K2Zn3(SeO3)4 (C2/c): calculated and measured properties

Density. Calculations give 3.95 g/cm³ with r2SCAN+rVV10 and 3.83 g/cm³ with DFT (r2SCAN). In the lab it is 3.89 g/cm³ (calculated from X-ray cell).